DFT results

When CdGeAsP (space group I212121) is calculated with HISS, the ΔH_mix relative to CdGeP₂ (I-42d) and CdGeAs₂ (I-42d) is 6.717 meV atom⁻¹.